Calculations on InAlS3 (space group C2/m) with MACE-MPA-0 (machine-learned potential) yield a formation energy from the elements of -0.7 eV atom⁻¹.
Calculations on rhombohedral Ba2BiTaO6 with DFT-PBE (remark: doubtful: it includes the strain energy of another functional's geometry) yield a formation energy from the elements of -2.6 eV atom⁻¹.
With MACE-MPA-0 (machine-learned potential), we obtain for Na2CuNbO4 (space group P-6m2) a formation energy from the elements of -1.7 eV atom⁻¹.
Calculations on SbTaBi2Cl2 (space group P-6m2) with rev-vdW-DF2 (remark: doubtful: it includes the strain energy of another functional's geometry) yield a formation energy from the elements of -0.1 eV atom⁻¹.
Calculations on post-perovskite Ga2O3 with RPBE (remark: doubtful: it includes the strain energy of another functional's geometry) yield a formation energy from the elements of -1.3 eV atom⁻¹. Experimentally, Ga2O3 (monoclinic, C2/m) has a formation enthalpy of -2.2576 eV/atom (298 K).
Calculations on ZnCd5Te6 (space group P31m) with DFT-PBE (remark: doubtful: it includes the strain energy of another functional's geometry) yield a formation energy from the elements of -0.4 eV atom⁻¹.
With DFT (r2SCAN), we obtain for Y4AlGaN6 (space group Cm) a formation energy from the elements of -1.5 eV atom⁻¹.
Calculations on Rb2SnPbI6 (space group P4/mmm) with DFT-PBE (remark: doubtful: it includes the strain energy of another functional's geometry) yield a formation energy from the elements of -1.0 eV atom⁻¹.